Computed values

When hexagonal LaHfGe3(11-20) [P63/mmc] (12.8 Å film) is calculated with PET-MAD-S 1.6 (machine-learned potential), the surface formation energy is 1.31 J/m2. We ran SOGGA on trigonal Pt3Ag2(0001) [P-3m1] (11.8 Å film) (remark: doubtful: it includes the strain energy of another functional's geometry) and found that its surface formation energy is 1.46 J/m2. When tetragonal Ti3TaIn2(110) [P4/mmm] (9.3 Å film) is calculated with WC (remark: doubtful: it includes the strain energy of another functional's geometry), the surface formation energy is 1.85 J/m2. We ran HISS on rhombohedral MgRh2Bi4(10-11) [R-3m] (11.6 Å film) (remark: doubtful: it includes the strain energy of another functional's geometry) and found that its surface formation energy is 0.75 J/m2. When the (010) surface of Ni2GeSi [Pmc21] (5.6 Å film) is calculated with DFT (LDA) (remark: doubtful: it includes the strain energy of another functional's geometry), the surface formation energy is 2.48 J/m2. When hexagonal TaRu3(0001) [P63/mmc] (4.3 Å film) is calculated with DFT-PBEsol, the surface formation energy is 2.58 J/m2. When the (110) surface of WMoPt4 [P4/mmm] (7.8 Å film) is calculated with SCAN+rVV10 (remark: doubtful: it includes the strain energy of another functional's geometry), the surface formation energy is 3.06 J/m2. When the (010) surface of ScInAlN3 [C2/c] (14.0 Å film) is calculated with rev-vdW-DF2 (remark: doubtful: it includes the strain energy of another functional's geometry), the surface formation energy is 2.24 J/m2.